First-principles data

r²SCAN gives YAlSi (space group #63) an incompressibility of 94 GPa.

r²SCAN predicts that Zr8C3N2 (space group #12) has an incompressibility of 161 GPa.

r²SCAN predicts that Pd4B (space group #15) has an incompressibility of 170 GPa.

r2SCAN+rVV10 gives Rb2MoS4 (space group Pnma) an incompressibility of 19 GPa.

r²SCAN predicts that CuAlMo2O8 (space group #2) has an incompressibility of 22 GPa.

r2SCAN+rVV10 predicts that In2AlAs3 (space group #36) has an incompressibility of 66 GPa.

r²SCAN predicts that Zr2Cu2As3 (space group #194) has an incompressibility of 121 GPa.

r²SCAN predicts that Ti6Ru6OsAl (space group R-3m) has an incompressibility of 233 GPa.

r²SCAN predicts that ScPt5Ge (space group #123) has an incompressibility of 210 GPa.

r2SCAN+rVV10 predicts that Cu2ZnSnTeSe3 (space group #8) has an incompressibility of 64 GPa.

r²SCAN gives silicon sesquioxide (space group #167) an incompressibility of 39 GPa.

r²SCAN predicts that BaAl2ZrO6 (space group C2/c) has an incompressibility of 131 GPa.

r²SCAN gives Zn5Re2N8 (space group #111) an incompressibility of 127 GPa.

r²SCAN predicts that Cs2Zr9Ru12Al5As2 (space group #115) has an incompressibility of 47 GPa.

r²SCAN predicts that Ba15EuSc16O40 (space group #6) has an incompressibility of 108 GPa.

r2SCAN+rVV10 gives calcium tellurite (space group #29) an incompressibility of 30 GPa.